Computed values

Formula  Symmetry  Case  measured  Theory  Theoretical bandgap energy [eV]
anatase hafnia(001) surface  -  d_slab = 13.2 Å  bulk HfO2 (phase not stated): band gap = 5.8 eV (approximate)  DFT-r2SCAN  3.99
hexagonal magnesium telluride  P63mc, #186  -  MgTe (phase not stated): band gap = 3.6 eV  PBE0@PBE  3.80
trigonal HfSSe  P-3m1, #164  -  -  LDA (VWN)  0.41
cubic Sr2TiSnO6  Fm-3m, #225  -  -  LDA (VWN)  2.99